DFT results

formula & system & functional & mean distance moved by the anions relative to the cations [Å] & average effective charge carried by an anion during switching [e] \\
\hline
polar orthorhombic (Pca21) ZrO2 with Gd on 6.25% of the cation sites and compensating vacancies on 1.56% of the O sites & (001) film at -2% biaxial strain, one quasi-random Zr30Gd2O63 cell, uniform polarization reversal with oxygen crossing the cation planes, through Pbcm & r2SCAN+rVV10 & 0.744 & -1.95 \\